We ran r2SCAN+rVV10 shifted to the HSE06 gap on Mg(ClO3)2·6H2O [P21/c] and found that its refractive index in the long-wavelength limit is 1.52, its electronic contribution to the dielectric constant is 2.32, its refractive index at 589 nm is 1.53, its birefringence in the long-wavelength limit is 0.110, its Δn at 589 nm is 0.115 and its Abbe's number is 63.